{"compound": "In3GaAsBi3", "space_group": "Pmm2", "method": "AM05", "formation energy per atom [eV atom⁻¹]": 0.00}
{"compound": "Gd2GaSbO7", "space_group": "Imma", "method": "PBE+U", "formation energy per atom [eV atom⁻¹]": -2.96}
{"compound": "ordered CdSe0.5Te0.5", "space_group": "R-3m", "method": "DFT (LDA)", "formation energy per atom [eV atom⁻¹]": -0.34}
{"compound": "Fe2Ge2O7", "space_group": "C2/m", "method": "PBE+U", "formation energy per atom [eV atom⁻¹]": -1.89}
{"compound": "Cr2AlNbS6", "space_group": "R3", "method": "DFT-PBE", "remark": "doubtful: it includes the strain energy of another functional's geometry", "formation energy per atom [eV atom⁻¹]": -0.79}
{"compound": "Mo2Co", "space_group": "Fm-3m", "method": "LAK", "formation energy per atom [eV atom⁻¹]": 0.87}
{"compound": "MnFePtNi", "space_group": "Pmmm", "method": "DFT-PBE", "formation energy per atom [eV atom⁻¹]": -0.15}
{"compound": "TiTaGe2", "space_group": "Cmmm", "method": "revPBE", "remark": "doubtful: it includes the strain energy of another functional's geometry", "formation energy per atom [eV atom⁻¹]": -0.20}
{"compound": "VGe2As", "space_group": "R3m", "method": "r2SCAN+rVV10", "remark": "doubtful: it includes the strain energy of another functional's geometry", "formation energy per atom [eV atom⁻¹]": 0.12}
{"compound": "Cd2Cl3Br", "space_group": "P3m1", "method": "DFT (LDA)", "formation energy per atom [eV atom⁻¹]": -1.33}
{"compound": "TlGaSb2", "space_group": "P-4m2", "method": "vdW-DF-cx", "formation energy per atom [eV atom⁻¹]": 0.06}
{"compound": "ordered CuIn0.5Ga0.5O2", "space_group": "C2/m", "method": "MACE-MPA-0 (machine-learned potential)", "formation energy per atom [eV atom⁻¹]": -1.35}
{"compound": "Li2NbOsS6", "space_group": "R3", "method": "RPBE", "remark": "doubtful: it includes the strain energy of another functional's geometry", "formation energy per atom [eV atom⁻¹]": -0.49}
{"compound": "Pb3HgO4", "space_group": "P4/mmm", "method": "rVV10", "formation energy per atom [eV atom⁻¹]": -0.91}
{"compound": "ordered Hf0.75Zr0.25O2", "space_group": "I-42m", "method": "RPBE", "remark": "doubtful: it includes the strain energy of another functional's geometry", "formation energy per atom [eV atom⁻¹]": -3.21}
{"compound": "SiSnGe2O8", "space_group": "Cmmm", "method": "DFT-PBEsol", "formation energy per atom [eV atom⁻¹]": -1.99}
{"compound": "NaScPBr", "space_group": "R3m", "method": "DFT-r2SCAN", "formation energy per atom [eV atom⁻¹]": -1.50}
{"compound": "Ti12In2GaSn", "space_group": "P-6m2", "method": "DFT-r2SCAN", "formation energy per atom [eV atom⁻¹]": -0.26}
{"compound": "Pb3CdS4", "space_group": "Pmmm", "method": "DFT-PBE", "formation energy per atom [eV atom⁻¹]": -0.52}
{"compound": "MnPt6Ni5", "space_group": "P4/mmm", "method": "vdW-DF-cx", "remark": "doubtful: it includes the strain energy of another functional's geometry", "formation energy per atom [eV atom⁻¹]": -0.09}
{"compound": "ZnSnPAs", "space_group": "I212121", "method": "PBE+D3(BJ)", "remark": "doubtful: it includes the strain energy of another functional's geometry", "formation energy per atom [eV atom⁻¹]": -0.15}
{"compound": "tetragonal WSi2", "method": "PET-OMAD-S (machine-learned potential)", "formation energy per atom [eV atom⁻¹]": -0.44, "observed": "formation enthalpy -22.4 kcal/mol (298 K)"}
{"compound": "Pb3Hg3Se2Te4", "space_group": "P3m1", "method": "DFT (LDA)", "remark": "doubtful: it includes the strain energy of another functional's geometry", "formation energy per atom [eV atom⁻¹]": -0.14}
{"compound": "Ga2AlN3", "space_group": "P63mc", "method": "DFT-r2SCAN", "remark": "doubtful: it includes the strain energy of another functional's geometry", "formation energy per atom [eV atom⁻¹]": -0.97}